Ag2NiSi (space group P63/mmc); LDA; average volume per atom 14 Å3/atom
In2Al4As3PSb2 (space group C2); TPSS (remark: doubtful: it includes the strain energy of another functional's geometry); formation energy per atom -0.3 eV/atom
CoGaSn (space group F-43m); SevenNet-l3i5 (machine-learned potential); Voigt–Reuss–Hill shear modulus 23.77 GPa; VRH-averaged elastic modulus E 65.98 GPa; second-order elastic constant C11 125.6 GPa; second-order elastic constant C12 84.22 GPa; second-order elastic constant C44 26.07 GPa; Poisson's ratio from the Hill-averaged bulk and shear moduli 0.388
Ga2Al3P5 (space group Imm2); PBEsol; Voigt–Reuss–Hill shear modulus 48.42 GPa; VRH-averaged elastic modulus E 122.3 GPa; Poisson's ratio from the Hill-averaged bulk and shear moduli 0.263; empirically estimated Vickers hardness 7.312 GPa; longitudinal acoustic velocity (polycrystalline average) 7.009 km s⁻¹